Computed values

[DFT (PBE)] B1 PbSe(001), film thickness 12.4 Å: valence band maximum below the vacuum level = 4.57 eV
[DFT (r2SCAN)] KMgNiO6I(11-20) [P312], film thickness 10.4 Å: valence band maximum below the vacuum level = 6.03 eV
[LAK] BeCd4Se2Te3 [Cm], (010) surface, 4.3 Å film: valence band maximum below the vacuum level = 5.82 eV
[PBEsol+D3(BJ)] α-quartz SiO2(0001) [P3_221], film thickness 9.2 Å: valence band maximum below the vacuum level = 8.39 eV; vs experimental value: SiO2 (amorphous): ionisation energy 9.4 eV
[DFT (PBE)] Mg4CdSe5(11-20) [R3m], film thickness 6.4 Å: valence band maximum below the vacuum level = 5.90 eV
[r2SCAN+rVV10] stibnite Sb2S3 [Pnma], nanosheet, 2 monolayers: valence band maximum below the vacuum level = 5.63 eV
[DFT (PBE)] GeHfO4(100) [Cmmm], film thickness 6.6 Å: valence band maximum below the vacuum level = 7.99 eV
[SCAN] HfZrS4 [P2/m], sheet, 1 layer: valence band maximum below the vacuum level = 6.71 eV